Computed values

Task: estimate the r2SCAN result for Si_Ga-doped α-Ga2O3 (R-3c) at 3.12% Ga-site occupancy (1.3×10^21 cm^-3) (periodic dopants in charge state q = 0, undoped lattice parameters from r2SCAN, w/o SOC) (remark: not checked against measurements).
Answer: carrier group velocity at the Fermi surface divided by that of the pristine host band, corrected for the array's zone folding 0.99, band-unfolding weight on the Fermi surface 99 %, Si-projected weight of the band at EF 0.8 % and replaced-atom character of the undoped band at the Fermi surface 1.6 %

Task: estimate the HSE06 on r²SCAN geometries result for AlP (F-43m) with S on 3.12% of the P sites (7.6×10²⁰ cm⁻³) (periodic array of neutral dopants, at the undoped r2SCAN lattice, no spin-orbit coupling) (remark: not checked against measurements).
Answer: carrier group velocity at the Fermi surface divided by that of the pristine host band, corrected for the array's zone folding 1.01, band-unfolding weight on the Fermi surface 92 %, S-projected weight of the band at EF 3.1 % and replaced-atom character of the undoped band at the Fermi surface 1.4 %

Task: estimate the r2SCAN result for the P63mc phase of ZnO incorporating 1.2×10²¹ As atoms per cm³ in place of 2.78% of its Zn atoms (neutral-dopant supercell, cell held at the pristine r2SCAN lattice, mirror-only site symmetry, spin-orbit coupling omitted) (remark: not checked against measurements; another form is close in energy, and other methods may prefer it).
Answer: carrier group velocity at the Fermi surface divided by that of the pristine host band, corrected for the array's zone folding 0.92, band-unfolding weight on the Fermi surface 90 %, As-projected weight of the band at EF 2.2 % and replaced-atom character of the undoped band at the Fermi surface 1.2 %

Task: estimate the r²SCAN on r²SCAN+rVV10 geometries result for 2H-stacked MoSe2 (P63/mmc) in which tellurium substitutes for 2.08% of the selenium atoms (impurity density 6.7×10²⁰ cm⁻³) (layered bulk, neutral dopants in a periodic supercell, undoped r2SCAN+rVV10 lattice parameters, without SOC) (remark: not checked against measurements).
Answer: conduction electron group velocity as a fraction of the undoped band's at the filling level for one electron per dopant atom, corrected for folding by the dopant superlattice 1.02, unfolded conduction-band spectral weight at the Fermi level expected for one electron per dopant 99 %, site-projected CB weight on Te (at the filling level for 1 electron/dopant) 1.0 % and fraction of the conduction band on the replaced host atom prior to doping, at the filling level for one electron per dopant 0.5 %

Task: estimate the LAK on r²SCAN+rVV10 geometries result for heavily Cd-doped γ-InSe (R3m), [Cd] = 3.4×10²⁰ cm⁻³ (2% of In sites) (bulk layered crystal, periodic neutral dopants, site beside 3 Se and 1 In (upper half of its layer, along z), undoped r2SCAN+rVV10 lattice, site symmetry 3m, no SOC) (remark: not checked against measurements; another form is close in energy, and other methods may prefer it).
Answer: carrier group velocity at the Fermi surface divided by that of the pristine host band, corrected for the array's zone folding 0.98, band-unfolding weight on the Fermi surface 88 %, Cd-projected weight of the band at EF 2.7 % and replaced-atom character of the undoped band at the Fermi surface 0.6 %

Task: estimate the TASK on r²SCAN geometries result for F-43m InSb containing 2.3×10²⁰ cm⁻³ of Cd_In defects (1.56% of In sites) (periodic impurity array (q = 0), undoped r2SCAN+rVV10 latt. params., w/o SOC) (remark: not checked against measurements).
Answer: carrier group velocity at the Fermi surface divided by that of the pristine host band, corrected for the array's zone folding 0.98, band-unfolding weight on the Fermi surface 96 %, Cd-projected weight of the band at EF 0.9 % and replaced-atom character of the undoped band at the Fermi surface 0.3 %

Q: What does r2SCAN give for Si (Fd-3m) with Be on 0.781% of the Si sites (3.9×10²⁰ cm⁻³) (periodic array of neutral dopants, at the undoped r2SCAN lattice, no spin-orbit coupling) (remark: not checked against measurements; the mass is rough, as the band is strongly mixed)?
A: The carrier group velocity at the Fermi surface divided by that of the pristine host band, corrected for the array's zone folding is 0.93.

Task: estimate the TASK on r²SCAN geometries result for 3C-SiC (F-43m) with O on 6.25% of the Si sites (3.0×10²¹ cm⁻³) (periodic array of neutral dopants, at the undoped r2SCAN lattice, site symmetry mm2, no spin-orbit coupling) (remark: not checked against measurements).
Answer: conduction electron group velocity as a fraction of the undoped band's at the filling level for one electron per dopant atom, corrected for folding by the dopant superlattice 0.85, unfolded conduction-band spectral weight at the Fermi level expected for one electron per dopant 68 %, site-projected CB weight on O (at the filling level for 1 electron/dopant) 8.9 % and fraction of the conduction band on the replaced host atom prior to doping, at the filling level for one electron per dopant 4.7 %

Task: estimate the TASK on r²SCAN geometries result for diamond (Fd-3m) with Si on 3.12% of the C sites (5.5×10²¹ cm⁻³) (periodic array of neutral dopants, at the undoped r2SCAN lattice, no spin-orbit coupling) (remark: not checked against measurements).
Answer: conduction electron group velocity as a fraction of the undoped band's at the filling level for one electron per dopant atom, corrected for folding by the dopant superlattice 0.98, unfolded conduction-band spectral weight at the Fermi level expected for one electron per dopant 90 %, site-projected CB weight on Si (at the filling level for 1 electron/dopant) 7.8 % and fraction of the conduction band on the replaced host atom prior to doping, at the filling level for one electron per dopant 3.1 %

Q: What does HSE06 on r²SCAN geometries give for F-43m BAs containing 5.7×10²⁰ cm⁻³ of Si_As defects (1.56% of As sites) (periodic dopants in charge state q = 0, undoped lattice parameters from r2SCAN, w/o SOC) (remark: not checked against measurements)?
A: The carrier group velocity at the Fermi surface divided by that of the pristine host band, corrected for the array's zone folding is 0.99, the band-unfolding weight on the Fermi surface is 96 %, the Si-projected weight of the band at EF is 1.9 % and the replaced-atom character of the undoped band at the Fermi surface is 0.9 %.

Q: What does LAK on r²SCAN geometries give for the F-43m phase of BP with Ge-for-P substitution at 3.12% of the P positions (doping level 1.3×10²¹ cm⁻³) (periodic dopants in charge state q = 0, undoped lattice parameters from r2SCAN, w/o SOC) (remark: not checked against measurements)?
A: The carrier group velocity at the Fermi surface divided by that of the pristine host band, corrected for the array's zone folding is 0.96, the band-unfolding weight on the Fermi surface is 83 %, the Ge-projected weight of the band at EF is 7.9 % and the replaced-atom character of the undoped band at the Fermi surface is 1.8 %.

Task: estimate the LAK on r²SCAN geometries result for the P63mc phase of InN incorporating 2.0×10²¹ Ge atoms per cm³ in place of 6.25% of its In atoms (periodic dopants in charge state q = 0, undoped lattice parameters from r2SCAN, w/o SOC) (remark: not checked against measurements).
Answer: carrier group velocity at the Fermi surface divided by that of the pristine host band, corrected for the array's zone folding 0.99, band-unfolding weight on the Fermi surface 91 %, Ge-projected weight of the band at EF 3.7 % and replaced-atom character of the undoped band at the Fermi surface 2.6 %

Q: What does r2SCAN give for wurtzite CdSe (P6₃mc) in which 2.78% of the Se sites hold Br, a dopant density of 4.9×10²⁰ cm⁻³ (periodic impurity array (q = 0), undoped r2SCAN+rVV10 latt. params., w/o SOC) (remark: not checked against measurements)?
A: The carrier group velocity at the Fermi surface divided by that of the pristine host band, corrected for the array's zone folding is 0.99, the band-unfolding weight on the Fermi surface is 98 %, the Br-projected weight of the band at EF is 1.3 % and the replaced-atom character of the undoped band at the Fermi surface is 1.5 %.

Q: What does TASK on r²SCAN geometries give for MgZnO2, Pmc2₁ phase, with 6.25% of O replaced by H (2.6 × 10^21 cm^-3) (ordered alloy, periodic array of neutral dopants, site beside 2 Mg and 2 Zn, at the undoped r2SCAN lattice, site symmetry m, no spin-orbit coupling) (remark: not checked against measurements; another form is close in energy, and other methods may prefer it)?
A: The carrier group velocity at the Fermi surface divided by that of the pristine host band, corrected for the array's zone folding is 0.85, the band-unfolding weight on the Fermi surface is 79 %, the H-projected weight of the band at EF is 1.4 % and the replaced-atom character of the undoped band at the Fermi surface is 3.5 %.

Q: What does LAK on r²SCAN geometries give for wurtzite CdSe (P63mc) with In on 1.39% of the Cd sites (2.4×10²⁰ cm⁻³) (periodic array of neutral dopants, at the undoped r2SCAN+rVV10 lattice, no spin-orbit coupling) (remark: not checked against measurements)?
A: The carrier group velocity at the Fermi surface divided by that of the pristine host band, corrected for the array's zone folding is 0.96, the band-unfolding weight on the Fermi surface is 91 %, the In-projected weight of the band at EF is 6.1 % and the replaced-atom character of the undoped band at the Fermi surface is 0.7 %.

Q: What does r2SCAN give for Si3Ge (P-4m2) with a substitutional B concentration of 3.8×10²⁰/cm³ (1.04% of Si lattice sites) (ordered alloy, periodic neutral dopants, site beside 4 Si, r2SCAN lattice of the undoped material, site symmetry -42m, SOC not included) (remark: not checked against measurements; another form is close in energy, and other methods may prefer it)?
A: The carrier group velocity at the Fermi surface divided by that of the pristine host band, corrected for the array's zone folding is 1, the band-unfolding weight on the Fermi surface is 99 %, the B-projected weight of the band at EF is 1.1 % and the replaced-atom character of the undoped band at the Fermi surface is 0.7 %.

Q: What does HSE06 on r²SCAN+rVV10 geometries give for 2H-MoS2 (P63/mmc) with Ru on 4.17% of the Mo sites (7.7×10²⁰ cm⁻³) (bulk layered crystal, periodic array of neutral dopants, at the undoped r2SCAN+rVV10 lattice, site symmetry mm2, no spin-orbit coupling) (remark: not checked against measurements; another form is close in energy, and other methods may prefer it)?
A: The conduction electron group velocity as a fraction of the undoped band's at the filling level for one electron per dopant atom, corrected for folding by the dopant superlattice is 0.87, the unfolded conduction-band spectral weight at the Fermi level expected for one electron per dopant is 80 %, the site-projected CB weight on Ru (at the filling level for 1 electron/dopant) is 2.5 % and the fraction of the conduction band on the replaced host atom prior to doping, at the filling level for one electron per dopant is 2.9 %.

Q: What does TASK on r²SCAN geometries give for InAlP2 (P-4m2) with Se on 3.12% of the P sites (6.8×10²⁰ cm⁻³) (ordered alloy, periodic array of neutral dopants, at the undoped r2SCAN lattice, no spin-orbit coupling) (remark: not checked against measurements)?
A: The carrier group velocity at the Fermi surface divided by that of the pristine host band, corrected for the array's zone folding is 1.03, the band-unfolding weight on the Fermi surface is 91 %, the Se-projected weight of the band at EF is 2.6 % and the replaced-atom character of the undoped band at the Fermi surface is 1.3 %.